Relaxed structures from a DFT study of one Cl2 molecule in amorphous TiSi2O6

They can include metastable forms, forms that only their symmetry keeps from distorting, and reference structures, such as a clean host or a free molecule. Many lattices were held, and may come from another functional. Learned potentials proposed many of the starting structures, and made any amorphous part.

A cell of the film with one added Cl2 (2 Cl, 72 O, 24 Si and 12 Ti atoms), relaxed in r2SCAN+rVV10:
110
Lattice="11.4199 -0.3749 0.1033 -0.3568 11.3142 0.1828 0.1033 0.1897 11.7594" pbc="T T T"
O 1.304 9.527 0.315
O 7.417 3.717 0.426
O 2.984 7.465 0.444
O 0.365 4.16 0.544
O 4.257 0.774 0.845
O 10.197 7.303 0.81
Si 2.744 9.011 0.821
O 9.383 9.782 0.757
O 6.123 10.797 0.775
O 8.928 1.328 0.969
Si 3.479 2.164 1.003
O 4.401 3.36 1.612
O 5.099 6.036 1.68
Ti 9.484 -0.273 1.781
O 7.802 6.817 1.786
O 2.227 1.872 1.996
Ti 7.439 2.914 2
Si 0.606 4.71 2.053
O 2.16 5.246 2.146
O 6.51 1.418 2.363
Ti 9.62 6.692 2.444
O 2.862 9.227 2.408
Si 6.225 11.126 2.372
O 10.872 5.377 2.559
Ti 3.796 4.691 2.735
O 10.835 0.004 2.933
O 7.675 10.583 2.882
Ti 6.627 6.276 2.961
O 8.906 3.067 3.134
O 0.523 3.476 3.122
O 6.714 4.273 3.105
O 5.088 10.398 3.206
Si 1.825 2.557 3.427
O 10.133 7.984 3.6
Si 3.641 9.859 3.675
O 3.082 3.445 3.916
O 8.461 5.846 3.994
O 6.353 7.707 4.085
O 4.678 5.533 4.173
O 2.772 11.037 4.318
Ti 8.203 4.128 4.377
Ti 0.033 0.279 4.494
O 1.432 1.486 4.6
O 3.981 8.698 4.761
Si 10.683 8.103 5.117
O 0.045 9.905 5.113
Cl 7.514 0.908 5.173
Cl 6.225 2.408 5.167
Si 5.424 8.17 5.331
O 0.344 7.327 5.375
Si 4.192 5.668 5.721
O 10.275 0.417 5.846
Ti 3.118 0.541 5.824
O 2.605 5.973 5.755
O 8.717 3.7 6.081
O 4.814 0.08 6.178
O 9.429 8.125 6.169
O 5.069 6.905 6.298
O 6.099 9.323 6.262
Si 1.454 6.851 6.462
O 3.012 2.21 6.615
O 4.575 4.346 6.559
O 2.113 8.101 7.228
O 1.996 10.723 7.174
Si 5.309 10.339 7.265
Si 10.112 0.403 7.464
Si 4.012 3.124 7.467
O 0.723 5.902 7.537
Si 8.849 3.279 7.623
O 9.124 1.664 7.814
O 5.247 2.183 7.935
Ti 9.097 8.382 7.925
Si 2.561 9.434 8
O 0.094 1.187 8.087
O 4.181 9.522 8.121
O 9.306 10.226 8.112
O 6.363 11.163 8.192
O 9.954 4.269 8.256
O 7.493 3.409 8.506
O 7.446 7.869 8.504
Si 10.876 5.552 8.63
O 10.141 7.002 8.567
O 3.354 3.755 8.813
Ti 6.476 1.399 8.948
O 1.914 9.418 9.477
Si 0.283 1.466 9.672
O 0.669 3 10.017
O -0.019 5.613 10.038
O 7.59 5.76 10.121
Si 7.29 7.361 10.061
O 5.345 0.658 10.153
O 1.329 0.39 10.254
O 5.551 3.593 10.304
Si 3.939 3.892 10.31
O 7.738 1.841 10.421
Ti 7.296 4.002 10.357
O 10.251 0.813 10.494
O 10.865 9.111 10.487
Si 0.941 10.082 10.57
O 5.842 7.578 10.763
O 8.434 8.24 10.8
O 9.745 3.355 10.942
Si 11.326 3.83 10.916
O 3.815 5.401 10.866
Si 9.173 1.828 11.132
O 3.159 2.855 11.277
Si 9.765 8.655 11.6
O 3.986 9.948 11.706
Ti 4.569 6.745 11.785
Si 4.821 11.312 11.777

A cell of the film with one added Cl2 (2 Cl, 72 O, 24 Si and 12 Ti atoms), relaxed in r2SCAN+rVV10:
110
Lattice="11.4199 -0.3749 0.1033 -0.3568 11.3142 0.1828 0.1033 0.1897 11.7594" pbc="T T T"
O 0.285 3.957 0.549
O 6.351 10.871 0.543
O 3.229 7.634 0.637
O 4.441 0.776 0.702
O 7.3 3.586 0.732
Si 2.943 9.224 0.684
O 10.117 7.15 0.785
O 9.763 9.725 0.767
O 9.213 1.131 0.967
Si 3.619 2.105 1.017
O 4.617 3.167 1.798
O 5.094 5.827 1.763
O 7.762 6.736 1.833
O 2.328 1.765 1.935
Cl 0.749 7.753 2.044
Ti 9.395 10.935 2
Si 0.496 4.448 2.074
O 2.087 4.95 2.111
Ti 6.715 2.907 2.242
O 2.906 9.752 2.207
Si 6.451 10.952 2.174
O 6.515 1.149 2.463
Ti 9.571 6.514 2.485
O 10.672 5.022 2.587
O 7.867 10.414 2.74
Ti 3.724 4.605 2.846
O 5.352 10.001 2.813
Ti 6.593 6.224 3.046
O 11.018 -0.157 3.089
O 0.493 3.189 3.116
O 8.368 2.884 3.219
Si 1.853 2.34 3.387
Si 3.878 10.111 3.452
O 6.298 4.239 3.614
Cl 1.953 7.469 3.579
O 9.899 7.763 3.77
O 3.776 0.211 3.857
O 3.059 3.284 3.937
O 8.354 5.695 3.946
O 6.267 7.631 4.129
O 4.257 5.689 4.212
Ti 7.97 4.027 4.469
O 1.549 1.263 4.583
Ti 0.048 0.138 4.686
O 4.016 9.018 4.667
Si 10.404 7.946 5.295
Si 5.341 8.284 5.295
O -0.172 9.716 5.291
Ti 3.409 0.748 5.63
O -0.035 7.135 5.73
O 10.15 0.439 5.817
Si 3.997 5.778 5.812
O 2.391 5.885 5.982
O 5.072 0.274 6.122
O 8.353 3.611 6.199
O 6.16 9.358 6.205
O 4.792 7.108 6.275
O 9.099 8.049 6.271
O 3.237 2.298 6.598
O 4.625 4.534 6.609
Si 1.302 6.883 6.634
O 2.133 10.837 6.774
O 2.071 8.249 6.967
Si 5.416 10.429 7.19
Si 9.963 0.404 7.431
Si 4.224 3.216 7.466
Si 8.807 3.32 7.701
Si 2.583 9.579 7.706
O 8.942 1.653 7.846
O 5.57 2.372 7.8
O 4.191 9.636 7.935
O 0.807 6.138 7.966
Ti 8.91 8.373 8.025
O 11.4 0.882 8.06
O 10.055 4.274 8.092
O 9.227 10.225 8.12
O 6.49 11.158 8.162
O 9.961 6.982 8.623
Si 10.783 5.593 8.746
O 7.316 7.78 8.674
O 7.632 3.519 8.78
Ti 6.686 1.456 8.858
O 3.534 3.699 8.859
O 1.871 9.611 9.145
Si 0.176 1.496 9.546
O 0.534 3.028 9.943
O 5.406 0.797 9.974
O 1.227 0.429 10.114
O 10.14 0.787 10.314
O 11.127 5.234 10.294
Si 7.357 7.326 10.253
Si 4.004 3.986 10.371
O 7.796 5.767 10.441
O 10.981 8.954 10.433
Si 0.979 10.124 10.365
O 5.625 3.83 10.481
O 7.668 1.807 10.569
Ti 7.4 4.009 10.636
O 8.479 8.358 10.828
Si 11.183 3.774 10.95
O 3.71 5.497 10.874
O 9.604 3.292 10.998
O 5.929 7.503 10.992
Si 9.143 1.71 11.178
Si 5.377 0.071 11.4
O 3.257 2.962 11.378
O 4.207 10.007 11.488
Si 9.886 8.593 11.587
O 1.637 9.802 11.786
Ti 4.6 6.69 11.906

A cell of the film with one added Cl2 (2 Cl, 72 O, 24 Si and 12 Ti atoms), relaxed in r2SCAN+rVV10:
110
Lattice="11.4199 -0.3749 0.1033 -0.3568 11.3142 0.1828 0.1033 0.1897 11.7594" pbc="T T T"
O 0.31 3.869 0.316
O 2.937 7.483 0.39
O 1.469 9.776 0.392
O 4.41 0.849 0.575
O 7.209 3.626 0.591
O 9.461 9.799 0.694
O 6.291 10.867 0.735
O 9.052 1.221 0.917
Si 3.606 2.175 0.913
O 10.36 7.387 0.881
Si 2.815 9.025 0.855
O 4.607 3.265 1.661
O 5.092 6.026 1.675
O 7.899 6.822 1.688
Si 0.568 4.438 1.804
O 2.17 4.898 1.84
O 2.403 1.737 1.9
Ti 9.17 11.013 1.948
Ti 6.662 2.98 2.141
O 10.761 5.088 2.177
Ti 9.712 6.564 2.385
Si 6.282 11.042 2.364
O 6.322 1.265 2.546
O 2.855 9.084 2.474
O 10.918 0.027 2.85
Ti 3.756 4.69 2.757
O 0.503 3.194 2.871
Ti 6.696 6.338 2.86
O 7.727 10.583 2.931
O 5.145 10.13 2.998
O 8.306 2.953 3.122
Si 1.87 2.408 3.28
O 6.269 4.38 3.446
Cl 1.649 7.166 3.535
Si 3.72 9.797 3.656
O 3.067 3.36 3.817
O 8.414 5.73 3.815
O 10.289 7.597 3.776
O 6.403 7.74 3.968
O 4.162 5.733 4.199
O 2.921 11.064 4.196
Ti 7.915 4.104 4.369
Cl 0.852 5.554 4.419
O 1.493 1.408 4.518
Ti 11.384 -0.026 4.556
O 4.075 8.735 4.838
O -0.121 9.97 5.03
Si 10.646 8.111 5.27
Si 5.562 8.205 5.284
Ti 3.239 0.591 5.696
O 10.174 0.522 5.764
Si 4.186 5.804 5.823
O 4.982 0.198 5.978
O 0.359 7.72 6.027
O 8.268 3.569 6.076
O 9.255 8.153 6.131
O 5.335 6.891 6.209
O 6.257 9.387 6.166
O 2.755 6.307 6.322
O 3.071 2.238 6.531
O 4.6 4.4 6.492
Si 1.509 7.076 6.97
O 2.166 10.745 7.047
Si 5.468 10.48 7.098
Si 10.052 0.423 7.378
Si 4.06 3.163 7.39
Si 8.742 3.309 7.588
O 6.896 0.023 7.786
O 9.176 1.743 7.792
O 5.298 2.224 7.85
O 0.748 5.97 7.853
O 2.148 8.229 7.873
Ti 8.947 8.43 7.891
O 0.089 1.052 7.989
O 9.846 4.424 7.984
O 4.375 9.699 8.033
O 9.206 10.26 8.033
Si 2.754 9.683 8.137
O 10.045 7.102 8.517
O 7.514 3.39 8.635
Si 10.714 5.635 8.637
O 7.366 7.85 8.599
O 3.402 3.765 8.76
Ti 6.497 1.421 8.893
Si 0.151 1.511 9.54
O 2.254 10.026 9.629
O 0.395 3.106 9.683
O 5.437 0.396 9.974
Si 3.994 3.956 10.249
O 10.989 5.287 10.204
Si 7.38 7.347 10.163
O 10.106 0.805 10.292
O 5.565 3.521 10.305
O 7.606 5.726 10.259
O 1.206 0.64 10.384
O 7.591 1.757 10.508
Ti 7.318 3.956 10.492
O 11.11 9.14 10.521
O 3.979 5.501 10.731
Si 1.069 10.349 10.662
Si 11.088 3.796 10.779
O 8.645 8.182 10.758
O 9.507 3.308 10.879
O 5.981 7.646 10.938
Si 9.069 1.722 11.105
O 3.168 3.042 11.303
Si 9.946 8.675 11.582
Si 4.989 11.254 11.687
Ti 4.593 6.812 11.784
O 4.201 9.868 11.888

A cell of the film with one added Cl2 (2 Cl, 72 O, 24 Si and 12 Ti atoms), relaxed in r2SCAN+rVV10:
110
Lattice="11.795 0.0352 -0.0403 0.0325 11.7829 0.3446 -0.0397 0.3433 11.582" pbc="T T T"
O 5.915 0.882 0.143
Si 4.376 0.517 0.524
O 3.527 1.876 0.497
Si 5.543 5.414 0.477
O 10.848 1.647 0.64
Si 9.504 2.538 0.716
Si 7.382 0.535 0.76
Cl 8.552 8.686 0.833
Si 0.057 0.342 0.886
O 1.614 4.184 1.076
O 2.97 7.317 1.111
O 0.413 7.97 1.058
O 4.5 4.454 1.222
O 8.231 1.784 1.405
O 9.746 3.948 1.416
Ti 3.174 3.283 1.568
O 6.142 6.46 1.563
O 1.304 0.663 1.89
O 11.007 10.967 1.872
O 10.809 6.182 2.218
O 7.113 11.28 2.318
O 4.501 11.679 2.402
Si 11.717 7.482 2.48
Si 9.753 5.03 2.598
O 2.661 9.671 2.637
O 8.301 5.662 2.835
Ti 2.844 7.923 2.83
Si 6.8 6.204 3.017
O 10.816 8.649 3.142
O 3.308 2.678 3.214
Si 11.036 10.247 3.33
Si 5.822 11.338 3.322
O 1.267 7.194 3.393
Ti 2.142 11.27 3.412
O 5.858 5.138 3.793
O 6.857 7.578 3.884
O 4.249 7.672 3.936
O 10.241 4.287 3.95
O 5.985 0.748 4.057
O 5.652 9.936 4.076
O 0.625 10.574 4.134
O 9.823 10.758 4.231
O 3.052 0.214 4.376
Si 5.585 8.379 4.496
O 7.127 3.066 4.657
O 8.492 0.859 4.982
Ti 3.343 1.967 4.955
Si 5.935 4.116 5.037
Si 7.029 1.502 5.07
O 1.678 2.495 5.388
O 4.611 3.304 5.431
Si 10.471 4.861 5.426
O 11.331 6.27 5.467
Si 9.372 11.319 5.656
O 9.112 5.534 6.068
O 5.591 8.245 6.109
O 6.377 5.003 6.35
O 8.46 10.162 6.33
O 11.1 3.737 6.376
O 6.492 1.397 6.572
O 10.611 11.702 6.62
O 3.768 1.114 6.755
Ti 10.387 7.138 6.772
Ti 0.862 2.917 6.907
O 8.469 7.654 7.245
O 4.184 10.19 7.223
Ti 7.675 5.717 7.312
O 11.045 8.74 7.296
Si 5.247 9.013 7.493
Si 8.175 9.249 7.632
Si 11.004 0.363 7.777
O 0.399 1.407 7.795
O 2.017 3.989 7.786
Ti 5.462 1.759 8.037
Si 3.795 11.557 8.01
O 6.664 9.528 8.081
O 10.848 6.195 8.22
O 8.366 4.468 8.385
O 9.706 1.024 8.497
O 4.079 5.541 8.489
O 4.684 8.004 8.611
O 4.308 2.981 8.771
Si 3.254 4.187 8.81
Si 10.776 9.363 8.804
O 9.165 9.652 8.845
O 11.511 10.803 8.939
O 2.462 11.363 8.896
O 6.668 6.198 8.967
O 5.039 11.926 9.027
O 6.956 2.135 9.105
Si 5.074 6.568 9.227
Ti 8.516 1.643 9.684
O 11.182 8.28 9.917
Ti 10.977 6.42 9.991
Ti 8.011 4.95 10.137
O 2.587 4.347 10.286
O 11.679 4.756 10.492
O 9.24 6.167 10.536
Ti 2.084 11.073 10.637
O 8.978 3.216 10.731
O 4.833 6.567 10.822
O 1.977 9.272 10.784
O 1.307 6.634 10.87
O 8.27 0.473 11.057
Si 1.367 4.974 11.128
Cl 6.885 9.342 11.325
O 6.725 4.881 11.412
O 0.689 11.991 11.396
O 3.583 11.564 11.531
Si 1.676 8.003 11.716

A cell of the film with one added Cl2 (2 Cl, 72 O, 24 Si and 12 Ti atoms), relaxed in r2SCAN+rVV10:
110
Lattice="11.795 0.0352 -0.0403 0.0325 11.7829 0.3446 -0.0397 0.3433 11.582" pbc="T T T"
O 5.93 0.809 0.178
Si 5.6 5.544 0.401
Si 4.37 0.483 0.524
O 3.574 1.87 0.481
Si 7.376 0.364 0.779
O 10.923 1.59 0.822
Si 9.528 2.372 0.841
Si 0.121 0.258 0.926
O 0.416 7.835 1.035
O 1.715 4.2 1.065
O 4.62 4.475 1.087
O 3.012 7.303 1.135
O 9.598 3.859 1.442
O 8.265 1.565 1.469
Ti 3.293 3.322 1.514
O 6.121 6.567 1.554
O 1.406 0.573 1.873
O 11.074 10.875 1.899
O 10.776 6.083 2.212
O 7.052 11.092 2.304
O 4.453 11.62 2.4
Si 11.737 7.348 2.466
Si 9.672 4.988 2.609
O 2.623 9.58 2.695
O 8.258 5.711 2.781
Ti 2.833 7.828 2.884
Si 6.76 6.247 3.011
O 3.404 2.723 3.163
O 10.96 8.565 3.194
O 1.296 6.945 3.316
Si 5.776 11.261 3.321
Si 11.093 10.169 3.366
Ti 2.223 11.23 3.431
O 5.852 5.129 3.751
O 6 0.71 3.991
O 10.082 4.251 3.988
O 4.244 7.566 3.978
O 6.824 7.573 3.956
O 5.543 9.895 4.111
O 0.648 10.63 4.17
O 9.838 10.629 4.248
O 3.096 0.255 4.381
O 7.127 3.038 4.574
Si 5.526 8.346 4.566
O 8.497 0.82 4.891
Ti 3.345 2.025 4.912
Si 7.037 1.476 4.998
Si 5.966 4.111 4.997
O 1.669 2.566 5.289
O 4.635 3.315 5.404
O 11.203 6.262 5.422
Si 10.369 4.837 5.458
Si 9.357 11.28 5.629
Cl 1.66 8.852 5.712
O 9.069 5.468 6.226
O 5.505 8.284 6.181
O 6.413 4.953 6.324
O 11.101 3.726 6.355
O 8.403 10.193 6.358
O 6.49 1.391 6.503
O 10.59 11.698 6.584
O 3.707 1.272 6.777
Ti 0.881 2.923 6.84
Ti 10.327 7.092 6.799
Cl 2.249 7.261 6.762
O 8.437 7.676 7.231
O 4.286 10.414 7.158
O 10.951 8.726 7.277
Ti 7.527 5.824 7.403
Si 5.193 9.14 7.531
Si 11.029 0.354 7.725
O 0.426 1.392 7.703
Si 8.146 9.262 7.657
O 2.033 3.976 7.751
Ti 5.503 1.893 7.965
Si 3.789 11.7 8.008
O 6.644 9.532 8.142
O 10.86 6.187 8.253
O 9.754 1.009 8.501
O 3.794 5.793 8.516
O 4.492 3.271 8.636
O 6.347 6.568 8.58
O 4.965 0.346 8.701
O 8.193 4.693 8.689
O 4.43 8.305 8.687
Si 3.255 4.286 8.763
Si 10.768 9.366 8.782
O 9.154 9.656 8.867
O 11.534 10.794 8.88
O 2.476 11.375 8.887
O 7.041 2.075 9.053
Si 4.862 6.821 9.161
Ti 8.522 1.477 9.705
O 11.247 8.319 9.896
Ti 11.1 6.459 10.003
O 2.623 4.265 10.265
Ti 8.361 4.813 10.446
O 11.739 4.745 10.505
Ti 2.083 11.051 10.62
O 9.435 6.218 10.698
O 9.063 3 10.826
O 1.413 6.613 10.824
O 4.861 6.699 10.772
O 1.988 9.262 10.822
Si 1.434 4.948 11.11
O 6.845 5.083 11.347
O 0.678 11.965 11.391
O 8.27 12.069 11.411
O 3.571 11.548 11.522
Si 1.724 7.966 11.73

A cell of the film with one added Cl2 (2 Cl, 72 O, 24 Si and 12 Ti atoms), relaxed in r2SCAN+rVV10:
110
Lattice="11.795 0.0352 -0.0403 0.0325 11.7829 0.3446 -0.0397 0.3433 11.582" pbc="T T T"
O 5.92 0.816 0.185
Si 5.614 5.554 0.405
Si 4.361 0.494 0.548
O 3.562 1.879 0.502
Si 7.368 0.398 0.799
O 10.909 1.585 0.848
Si 9.529 2.389 0.845
Si 0.106 0.252 0.947
O 0.391 7.866 1.014
O 1.696 4.247 1.119
O 4.623 4.506 1.111
O 2.995 7.34 1.064
O 9.609 3.884 1.424
O 8.245 1.617 1.471
Ti 3.286 3.347 1.518
O 6.161 6.584 1.541
O 1.37 0.563 1.922
O 11.064 10.859 1.903
O 10.844 6.055 2.221
O 7.06 11.155 2.353
O 4.459 11.643 2.421
Si 11.732 7.378 2.452
Si 9.702 4.995 2.605
O 2.645 9.619 2.685
O 8.305 5.752 2.776
Ti 2.867 7.871 2.805
Si 6.804 6.288 3
O 3.384 2.729 3.159
O 10.872 8.545 3.165
O 1.305 7.084 3.318
Si 11.057 10.142 3.367
Si 5.773 11.316 3.354
Ti 2.151 11.207 3.488
O 5.891 5.186 3.756
O 6.879 7.625 3.932
O 4.314 7.655 3.854
O 5.946 0.776 4.028
O 10.079 4.225 3.977
O 5.593 9.958 4.168
O 0.617 10.525 4.202
O 9.801 10.634 4.229
O 3.052 0.249 4.41
Si 5.572 8.389 4.535
O 7.139 3.073 4.561
O 8.463 0.818 4.872
Ti 3.369 2.018 4.908
Si 7.028 1.52 5.008
Si 5.979 4.145 4.986
O 1.723 2.595 5.339
O 4.632 3.356 5.361
O 11.209 6.226 5.399
Si 10.367 4.804 5.45
Cl 2.816 5.723 5.642
Si 9.313 11.273 5.61
O 5.49 8.257 6.145
O 9.074 5.449 6.219
O 6.412 4.957 6.332
Cl 2.143 7.457 6.334
O 8.357 10.181 6.33
O 11.101 3.702 6.354
O 6.522 1.469 6.528
O 10.54 11.68 6.577
O 3.772 1.265 6.771
Ti 10.345 7.075 6.766
Ti 0.879 2.907 6.874
O 4.258 10.381 7.148
O 8.448 7.661 7.203
O 11 8.71 7.23
Ti 7.535 5.818 7.405
Si 5.17 9.1 7.503
Si 8.128 9.241 7.628
Si 11.004 0.33 7.709
O 0.41 1.353 7.67
O 1.981 3.867 7.925
Ti 5.518 1.876 8.005
Si 3.814 11.688 8
O 6.623 9.483 8.123
O 10.88 6.169 8.22
O 9.749 0.988 8.51
O 3.792 5.734 8.566
O 6.343 6.561 8.57
O 4.387 8.251 8.633
O 5.005 0.296 8.689
O 4.477 3.216 8.707
O 8.192 4.68 8.689
Si 10.777 9.344 8.736
O 9.162 9.637 8.814
Si 3.249 4.241 8.855
O 11.534 10.775 8.856
O 2.493 11.415 8.888
O 7.047 2.063 9.099
Si 4.853 6.79 9.156
Ti 8.537 1.468 9.73
O 11.244 8.298 9.856
Ti 11.103 6.439 9.976
O 2.654 4.276 10.374
Ti 8.362 4.807 10.445
O 11.744 4.735 10.518
Ti 2.08 11.084 10.618
O 9.438 6.215 10.674
O 9.083 3.003 10.823
O 1.381 6.622 10.814
O 4.887 6.715 10.772
O 1.949 9.291 10.779
Si 1.423 4.963 11.154
O 6.846 5.072 11.349
O 0.677 11.984 11.409
O 8.277 12.08 11.45
O 3.562 11.559 11.54
Si 1.684 7.997 11.687

A cell of the film with one added Cl2 (2 Cl, 72 O, 24 Si and 12 Ti atoms), relaxed in r2SCAN+rVV10:
110
Lattice="11.795 0.0352 -0.0403 0.0325 11.7829 0.3446 -0.0397 0.3433 11.582" pbc="T T T"
O 5.894 0.873 0.167
Si 5.58 5.623 0.366
Si 4.341 0.528 0.525
O 3.53 1.905 0.464
Si 7.345 0.427 0.752
O 10.902 1.594 0.836
Si 9.523 2.403 0.821
Si 0.098 0.257 0.953
O 1.71 4.236 1.046
O 4.615 4.53 1.039
O 3.016 7.353 1.125
O 0.419 7.863 1.059
O 8.24 1.624 1.44
O 9.592 3.903 1.401
Ti 3.295 3.37 1.492
O 6.085 6.641 1.537
O 1.378 0.562 1.909
O 11.053 10.872 1.926
O 10.811 6.075 2.233
O 7.037 11.154 2.28
O 4.436 11.669 2.395
Si 11.747 7.358 2.488
Si 9.656 5.018 2.584
O 8.259 5.788 2.702
O 2.636 9.589 2.793
Ti 2.865 7.841 2.884
Si 6.759 6.304 2.977
O 3.397 2.763 3.136
O 10.95 8.557 3.22
O 1.318 6.967 3.332
Si 5.762 11.305 3.302
Si 11.068 10.164 3.397
Ti 2.16 11.233 3.505
O 5.876 5.166 3.711
O 5.972 0.735 3.997
O 9.987 4.248 3.967
O 4.275 7.578 3.978
O 6.84 7.608 3.956
O 5.541 9.924 4.066
O 0.609 10.611 4.226
O 9.794 10.615 4.26
O 3.062 0.298 4.41
O 7.122 3.058 4.531
Si 5.543 8.392 4.56
O 8.463 0.826 4.891
Ti 3.329 2.078 4.896
Si 7.015 1.508 4.992
Si 5.973 4.143 4.956
O 1.653 2.632 5.262
O 4.629 3.366 5.356
Si 10.306 4.825 5.436
O 11.155 6.235 5.371
Si 9.325 11.29 5.635
Cl 1.702 7.914 5.932
O 9.037 5.487 6.229
O 5.507 8.39 6.176
O 11.043 3.707 6.32
O 6.416 4.961 6.295
O 8.376 10.217 6.392
O 6.47 1.472 6.502
O 10.564 11.728 6.573
O 3.689 1.388 6.786
Ti 0.849 2.956 6.813
Ti 10.303 7.098 6.759
O 8.417 7.685 7.243
O 10.864 8.763 7.23
Cl 1.846 9.393 7.239
O 4.481 10.613 7.189
Ti 7.483 5.869 7.4
Si 5.232 9.24 7.54
Si 11.009 0.395 7.707
O 0.421 1.416 7.68
O 1.969 4.036 7.729
Si 8.16 9.271 7.688
Ti 5.502 2.071 7.947
Si 3.842 11.836 8.037
O 10.882 6.224 8.211
O 6.674 9.522 8.216
O 9.739 1.061 8.481
O 4.497 3.482 8.544
O 3.636 5.956 8.487
O 6.235 6.595 8.501
O 4.391 8.413 8.648
Si 3.198 4.414 8.709
O 8.179 4.799 8.719
O 4.943 0.571 8.767
Si 10.773 9.395 8.751
O 9.163 9.666 8.898
O 11.516 10.838 8.868
O 2.526 11.406 8.879
O 7.048 2.224 9.026
Si 4.774 6.911 9.116
Ti 8.501 1.55 9.675
O 11.3 8.35 9.844
Ti 11.118 6.497 9.967
O 2.616 4.318 10.232
O 11.74 4.781 10.478
Ti 8.382 4.882 10.47
Ti 2.073 11.089 10.62
O 9.465 6.288 10.692
O 4.836 6.769 10.73
O 9.076 3.044 10.804
O 1.404 6.653 10.827
O 1.974 9.306 10.83
O 8.192 0.356 11.027
Si 1.431 4.984 11.092
O 6.853 5.186 11.334
O 0.666 11.975 11.415
O 3.551 11.576 11.528
Si 1.714 8.004 11.734

A cell of the film with one added Cl2 (2 Cl, 72 O, 24 Si and 12 Ti atoms), relaxed in r2SCAN+rVV10:
110
Lattice="11.795 0.0352 -0.0403 0.0325 11.7829 0.3446 -0.0397 0.3433 11.582" pbc="T T T"
O 5.925 0.88 0.268
Si 5.615 5.557 0.396
Si 4.354 0.533 0.524
O 3.536 1.901 0.486
O 10.929 1.604 0.84
Si 7.35 0.382 0.897
Si 9.521 2.365 0.896
Si 0.048 0.207 0.952
O 0.503 7.938 0.996
O 1.706 4.273 1.121
O 4.656 4.49 1.11
O 3.041 7.193 1.065
O 9.587 3.877 1.437
Ti 3.291 3.371 1.506
O 6.135 6.592 1.54
O 8.281 1.559 1.57
O 1.389 0.467 1.836
O 10.896 10.95 2
O 10.956 6.025 2.062
Si 11.765 7.387 2.382
O 6.997 11.122 2.417
O 4.413 11.643 2.388
Si 9.754 5.066 2.529
O 2.974 9.51 2.539
O 8.397 5.907 2.661
Ti 2.925 7.777 2.802
Si 6.864 6.306 2.964
O 10.749 8.477 3.007
O 3.4 2.769 3.146
O 1.295 7.138 3.331
Si 11.093 10.028 3.337
Ti 2.335 11.106 3.275
Si 5.684 11.277 3.38
O 6.095 5.105 3.731
O 0.846 10.148 3.796
O 10.118 4.371 3.938
O 6.844 7.632 3.909
O 4.258 7.495 4.002
O 5.84 0.748 4.054
O 5.455 9.897 4.149
O 3.074 0.25 4.244
O 7.295 2.94 4.521
O 10.105 10.429 4.542
Si 5.523 8.331 4.557
O 8.375 0.535 4.659
Cl 0.162 0.836 4.754
Ti 3.499 1.996 4.861
Si 6.167 4.05 4.949
Si 7.052 1.397 4.971
O 4.834 3.238 5.321
Si 10.435 4.924 5.412
O 11.265 6.35 5.43
O 2.011 2.754 5.5
Si 9.249 11.134 5.699
O 11.182 3.774 6.232
O 9.145 5.51 6.225
O 5.534 8.239 6.17
O 6.566 4.831 6.321
O 8.262 10.013 6.326
Cl 0.992 11.253 6.298
O 6.643 1.362 6.521
O 3.856 1.166 6.69
Ti 10.373 7.123 6.829
Ti 0.88 2.937 6.876
O 10.082 11.763 6.923
O 4.244 10.318 7.175
O 8.468 7.609 7.341
O 10.978 8.776 7.304
Ti 7.593 5.766 7.438
Si 5.165 9.048 7.53
Si 8.091 9.184 7.708
O 0.231 1.49 7.787
Si 10.873 0.416 7.899
Ti 5.507 1.868 7.907
O 1.846 3.974 7.965
Si 3.841 11.652 8.001
O 6.589 9.418 8.219
O 10.941 6.207 8.26
O 3.775 5.685 8.504
O 6.318 6.474 8.531
O 4.35 3.137 8.604
O 4.343 8.175 8.607
O 5.034 0.294 8.666
O 8.285 4.689 8.741
O 9.734 1.074 8.841
Si 3.19 4.219 8.829
Si 10.735 9.396 8.813
O 9.115 9.659 8.873
O 2.499 11.439 8.887
O 11.474 10.836 8.962
O 6.944 2.15 9.077
Si 4.835 6.721 9.121
Ti 8.363 1.494 9.842
O 11.23 8.344 9.917
Ti 11.121 6.48 10.02
O 2.652 4.273 10.373
Ti 8.41 4.831 10.505
O 11.727 4.754 10.554
Ti 2.073 11.068 10.616
O 9.458 6.258 10.729
O 4.874 6.666 10.738
O 1.391 6.626 10.793
O 2.09 9.266 10.769
O 8.989 2.989 10.907
Si 1.421 4.966 11.152
O 6.871 5.104 11.357
O 0.607 11.852 11.43
O 3.56 11.608 11.502
O 8.192 12.04 11.522
Si 1.78 7.976 11.676
